Calculated properties

hybrid DFT (HSE06) predicts that HgLi2SiSSe3 (space group Cm) (Cm order with 50% unlike pairs) has a ρ_calc of 4.521 g/cm3, a mean nearest-neighbour distance of 2.325 Å, a lattice parameter a of 10.94 Å, a lattice parameter b of 8.310 Å, a c of 8.269 Å and a β (conventional cell) of 90.64 deg. hybrid DFT (HSE06) predicts that Cd3BeMg2Te6 (space group P3m1) (-1.5% biaxial strain in the (0001) plane) has a calculated E_gap of 1.94 eV. DFT (r2SCAN) gives Al3Co (space group P6_3/mmc) (+1.5% uniaxial strain along [0001]) a lattice parameter a of 4.109 Å, a c of 7.613 Å, a ρ_calc of 4.173 g/cm3, a mean nearest-neighbour distance of 2.435 Å, a shortest Al–X distance (X in the first shell) of 2.372 Å and a maximum distance from Al to its first-shell neighbors of 2.710 Å. PBE0 predicts that HfTi3O8 (space group Cm) (+2% biaxial strain in the (100) plane) has a calculated E_gap of 4.38 eV.